According to r2SCAN+U, NiSnO3 (R-3) has a formation energy of -1.62 eV/atom.
At the r2SCAN+rVV10 level, CsCu$_{3}$TiSe$_{4}$ (P2$_{1}$/m) shows a formation energy of -0.87 eV/atom.
According to r2SCAN+rVV10, Cs$_{2}$Bi$_{2}$ZnS$_{5}$ (Pnma) has a formation energy of -0.96 eV/atom.
According to DFT-r2SCAN, W$_{2}$MoMn$_{3}$B$_{4}$ (Amm2) has a formation energy of -0.42 eV/atom.
At the DFT-r2SCAN level, perovskite calcium metaplumbate shows a formation energy of -1.95 eV/atom.
At the DFT-r2SCAN level, HfRhP (Pnma) shows a formation energy of -1.32 eV/atom.
According to r2SCAN+U, Cu$_{3}$SiO$_{5}$ (C2/m) has a formation energy of -1.54 eV/atom.
At the r2SCAN+rVV10 level, GST124 (GeSb$_{2}$Te$_{4}$) (R3m) shows a formation energy of -0.10 eV/atom. In the lab, GeSb2Te4 (phase not stated) shows a formation enthalpy of -92 kJ/mol.
According to DFT-r2SCAN, Na$_{3}$Sn (I4/mmm) has a formation energy of -0.19 eV/atom.
According to DFT-r2SCAN, MgTaRh2 (I4/mmm) has a formation energy of -0.62 eV/atom.
According to DFT-PBEsol, Y$_{3}$AuAl$_{3}$ (C2/m) has a formation energy of -0.59 eV/atom.
At the DFT-r2SCAN level, Hf$_{3}$Ru$_{2}$ (I4/mmm) shows a formation energy of -0.66 eV/atom.
According to DFT-r2SCAN, CoRu4Si (P4/mmm) has a formation energy of -0.06 eV/atom.
At the optB86b-vdW level, Pt$_{2}$Te$_{3}$ (R$\bar{3}$m) shows a formation energy of -0.36 eV/atom.
According to DFT-r2SCAN, Zr5Rh2 (C2/c) has a formation energy of -0.43 eV/atom.
At the DFT-r2SCAN level, ilmenite-type silver bismuthate shows a formation energy of -0.66 eV/atom.
At the DFT-r2SCAN level, HfZr$_{3}$N (Pmn2$_{1}$) shows a formation energy of -0.82 eV/atom.
According to DFT-r2SCAN, AgCO3 (C2/c) has a formation energy of -0.92 eV/atom.
According to DFT-HSE06, Lu$_{2}$MgS$_{4}$ (Pnma) has a formation energy of -2.04 eV/atom.
According to r2SCANh, DyO(NO$_{3}$) (Pcca) has a formation energy of -1.84 eV/atom.
At the vdW-DF3-opt2 level, BaZnPb (P63/mmc) shows a formation energy of -0.45 eV/atom.
At the r2SCAN+rVV10 level, HgGa$_{4}$As$_{4}$S (I$\bar{4}$) shows a formation energy of -0.36 eV/atom.
At the DFT-r2SCAN level, Ti$_{4}$S (P2/c) shows a formation energy of -0.56 eV/atom.
According to DFT-HSE06, Ga$_{4}$Sb$_{2}$S$_{9}$ (P$\bar{3}$c1) has a formation energy of -0.38 eV/atom.